When a surface Hf atom (bonded to 4 O and 2 F, and to O of the adsorbate; 1.0 Å below the adsorbate-free surface's top heavy atom) beside intact adsorbed iPrOH on monoclinic HfO2(001) after fluorination, with 7.6 F atoms/nm² in bridge sites (coverage 0.95 per nm²) is calculated with r2SCAN on r2SCAN+rVV10 geometries (remark: one of several forms of this termination; the surface is metastable, as it has a lower form), the Bader charge of Hf (ground state) is 2.68 e and the Bader charge of Hf (with the core hole, counting its charge) is 2.85 e.